RPBE ΔSCF on r2SCAN+rVV10 geometries predicts that a surface Mo atom (bonded to 10 Mo, and to O and Mo of the adsorbate; level with the adsorbate-free surface's top heavy atom) beside reacted MoOCl4 (split into ClMoO (on Mo) and 3 × Cl (on Mo)) on bare Mo(110) surface (0.89 nm⁻² coverage) (remark: its lab check passed, but had no case like this; other products may be lower) has a BE(Mo 3d5/2) relative to the Fermi edge with single-line experimental calibration of 227.73 eV and a ΔE_B(Mo 3d5/2) relative to the substrate line of -0.16 eV.